Computed values

CoNiBr4, sheet, +2.25% biaxial strain in its plane / PBE / electron affinity χ: 5.66 eV
LiTiWO<sub>5</sub> in Amm2, under uniaxial strain of -0.75% in the [001] direction / PBEsol / strain energy E<sub>s</sub>: 0.352 meV/atom / stress along the uniaxial loading direction (positive for tension): -0.829 GPa
PbZrO<sub>3</sub> in Pm-3m, P = 5 GPa / r2SCAN (remark: without LO-TO splitting) / highest-frequency Γ mode without LO–TO splitting: 586 cm^-1
Ba<sub>2</sub>SrHf<sub>3</sub>O<sub>9</sub> in P4/mmm / r2SCAN (remark: without LO-TO splitting) / highest-frequency Γ mode without LO–TO splitting: 788 cm^-1
RuCo<sub>3</sub>GeSi<sub>3</sub> in R3, biaxially strained by -1.5% in the (0001) plane / PBEsol / strain along the (0001) plane normal: 1.270 %
Al<sub>2</sub>CS in R3m / PBEsol / crystallographic density D<sub>x</sub>: 2.653 g/cm^3 / average nearest-neighbor distance: 2.034 Å / lattice parameter a: 3.433 Å / unit-cell edge length c: 18.04 Å / d<sub>avg</sub> (Al site to first-shell neighbours): 1.987 Å
LiSbS2 in P4/mmm / PBEsol / cell volume per atom: 19.4 A^3/atom
WPt3 in I4/mmm / r2SCAN (remark: without LO-TO splitting) / highest-frequency Γ mode without LO–TO splitting: 182 cm^-1
ZrTiNi2Si4 in Pm / LDA / cell volume per atom: 13.2 A^3/atom
NiAl<sub>2</sub> in P-3m1, biaxially strained by +1.5% in the (0001) plane, cell otherwise fixed / PBEsol / electronic density of states near the Fermi level (within about 0.2 eV): 0.433 states/eV per atom / strain energy E<sub>s</sub>: 4.982 meV/atom / mean biaxial stress (tension positive): 3.819 GPa
TaNbC in P-3m1 / PBE (remark: without LO-TO splitting) / highest-frequency Γ mode without LO–TO splitting: 626 cm^-1
ZnPb<sub>3</sub>O<sub>4</sub> in P4mm / LDA (remark: doubtful) / conduction-band effective mass: 0.45 mₑ